r2SCAN meta-GGA run on β-silicon nitride (space group P6_3/m), Mg incorporated on the Si sublattice complexed with Mg incorporated on the Si sublattice, charge -2, atom: N with 1 N at 1.58 Å, 1 Si at 1.76 Å and 2 Mg at 2.03 to 2.04 Å, 2.0 Å from the defect finished: Bader charge of N (ground state) = -1.47 e, change in the Bader charge of N (from the perfect crystal) = 0.84 e